Calculated properties

SnPt2Se6 [P-3m1] by rev-vdW-DF2 → energy of formation -0.36 eV per atom
WMoN2 [P3m1] by PET-MAD-S 1.6 (machine-learned potential) → energy of formation -0.40 eV per atom
ReSTe [F-43m] by GGA-PBE → energy of formation -0.37 eV per atom
Ga3AlO6 [R3] by PBEsol+D3(BJ) (remark: doubtful: it includes the strain energy of another functional's geometry) → energy of formation -2.29 eV per atom
MgCd4HgSe3S3 [Cm] by LAK (remark: doubtful: it includes the strain energy of another functional's geometry) → energy of formation -0.84 eV per atom
hafnon (hafnium silicate) by LDA (remark: doubtful: it includes the strain energy of another functional's geometry) → energy of formation -3.62 eV per atom [experiment: formation enthalpy -2050.6 kJ/mol (hafnon (zircon structure), 298 K, drop solution calorimetry)]
FeTeSe [Pmn21] by rSCAN (remark: doubtful: it includes the strain energy of another functional's geometry) → energy of formation -0.18 eV per atom
TaWTe4 [Pmn21] by GGA-PBEsol → energy of formation -0.25 eV per atom